Simulation summary

Formula & System & Theory & Remark & log10 of the uptake rate ratio of Cu(111) to SiO$_2$ at 150 °C & log10 of the uptake rate ratio of Cu(111) to SiO$_2$ at 250 °C \\
\hline
Cu(111) (clean) vs. a-SiO$_2$ (4.1 OH nm⁻²) & initial uptake of isopropoxodimethylaluminium after the inhibitor (dimethylamino)trimethylsilane (100 Pa; a layer with a one-molecule gap in each cell wherever it stays), 10 Pa precursor partial pressure & transition-state theory on r²SCAN+rVV10 (no better than guessing on published processes) & this method missed its lab check on sticking probabilities; first steps on ideal surfaces, not a film's selectivity; one patch of a glass that a learned potential made; the reference surface relaxed to a lower form; the slab has a lower form; this approach missed its lab check on selectivity; uptake on Cu(111) may be too high; uptake on SiO2 is rough & 0.0 & 0.3 \\